DFT results

Compound, Case, Theory, Remark, Result
silicon vacancy (V_Si) near the interface of SiO₂ with (001)-oriented Si₀.₇₅Ge₀.₂₅ coherently strained to silicon, "distance into Si₀.₇₅Ge₀.₂₅ from interface 1: 5.0 Å, first coordination shell of 1 Ge and 3 Si", DFT-HSE06, one site in one model; not converged with the cell's size; this method missed its lab check; includes rebonding, vertical level above valence band of Si0.75Ge0.25 (charge -1 to -2) 1.04 eV; relaxation energy after the vertical transition (charge -1 to -2) 0.31 eV; vertical level above valence band of Si0.75Ge0.25 (charge -2 to -1) 0.57 eV; relaxation energy after the vertical transition (charge -2 to -1) 0.16 eV; mass-weighted displacement ΔQ between the charge states (-1/-2) 3.4 amu^½ Å
germanium vacancy near the interface of HfO₂/SiO₂ on Si₀.₇₅Ge₀.₂₅(001) coherently strained to Si, "at 7.3 Å into Si₀.₇₅Ge₀.₂₅ off interface 4, the Si₀.₇₅Ge₀.₂₅ (001) lower face bordering SiO₂, with bonds to 1 Ge and 3 Si", DFT-HSE06, one site in one model; the defect moves or rebonds away from this site; not converged with the cell's size; this method missed its lab check; includes rebonding, vertical level above valence band of Si0.75Ge0.25 (charge -1 to -2) 0.78 eV; relaxation energy after the vertical transition (charge -1 to -2) 0.19 eV; vertical level above valence band of Si0.75Ge0.25 (charge -2 to -1) 0.43 eV; relaxation energy after the vertical transition (charge -2 to -1) 0.16 eV; mass-weighted displacement ΔQ between the charge states (-1/-2) 3.2 amu^½ Å
S on Si's site near the interface of pseudomorphic Si0.75Ge0.25 on Si(001), "2.1 Å into the Si0.75Ge0.25 from interface 1, at a site bonded to 4 Si", DFT-HSE06, one site in one model; this method missed its lab check, vertical level above valence band of Si0.75Ge0.25 (charge +2 to +1) 0.32 eV; relaxation energy after the vertical transition (charge +2 to +1) 0.07 eV; vertical level above valence band of Si0.75Ge0.25 (charge +1 to +2) 0.02 eV; relaxation energy after the vertical transition (charge +1 to +2) 0.23 eV; mass-weighted displacement ΔQ between the charge states (+2/+1) 2.8 amu^½ Å